First-principles data

Within r2SCAN+rVV10, zinc replacing indium in scandium indium aluminum carbide (Sc2InAlC) (P4/mmm, No. 123) (with 25% zinc) is found to have an electronic DOS in a window of about ±0.4 eV centered on the Fermi energy of 0.299 states/eV per atom.
Within DFT-HSE06, the (110) surface of PtAg5 (P4/mmm) (8.0 Å film) is found to have an electronic DOS in a window of about ±0.2 eV centered on the Fermi energy of 0.279 states/eV per atom.
The (001) surface of BiGaO3 (Pnma) (10.8 Å film) was studied in DFT (LDA) (remark: doubtful: the cells may differ in a second way, such as a distortion that only some of them made, so their differences needn't come from the stated change), where its EA equals 2.52 eV.
cesium barium cadmium oxide (Cs2BaCd2O4) (C2/m, No. 12) was studied in DFT-HSE06, where its volume per atom equals 22.8 Å3/atom.
Within rVV10, calcium tin sulfide (CaSn2S5) (Pmmn, No. 59) is found to have a volume per atom of 27.3 Å3/atom.
Within vdW-DF2, a (0001)-oriented intermetallic MoPt3Ni3 surface (P6_3/m, No. 176) (film 6.4 angstroms in thickness) (remark: doubtful: it includes the strain energy of another functional's geometry) is found to have a specific surface energy of 1.07 J m⁻².
Within DFT-PBEsol, sulfur replacing chlorine in a sheet of indium aluminum chloride (InAlCl6) (1-in-24 replacement) is found to have a total magnetic moment per cell of 1 μ_B and a maximum atom-resolved spin moment of 0.616 μ_B.
Within DFT-PBEsol, a (100)-oriented InAg2BS4 surface (I-4, No. 82) (film 5.5 angstroms in thickness) is found to have a calculated Eg (direct) of 0.799 eV.
Platinum replacing palladium (site 1 of 3) in palladium nickel germanide (Pd3Ni5Ge4) (Pm, No. 6) (1-in-6 replacement) was studied in DFT-PBEsol, where its electronic DOS in a window of about ±0.4 eV centered on the Fermi energy equals 0.496 states/eV per atom.
a (010)-oriented intermetallic WRuCu2Al6 surface (Amm2, No. 38) (film 6.4 angstroms in thickness) was studied in DFT-HSE06 (remark: doubtful), where its electronic DOS in a window of about ±0.2 eV centered on the Fermi energy equals 0.332 states/eV per atom.
Within SevenNet-l3i5+D3(BJ) (machine-learned potential), a neutral Zn vacancy (site 2 of 4) in Cd3Zn4S7 (Cm) (28-atom cell, from the pure elements) is found to have a defect formation enthalpy ΔHf of 3.82 eV.
Within MACE-MPA-0 (machine-learned potential), antimony replacing germanium (site 1 of 5) in Sn5Ge5Si2 (P3m1, No. 156) (1-in-15 replacement) is found to have an energy of substitution of 0.26 eV.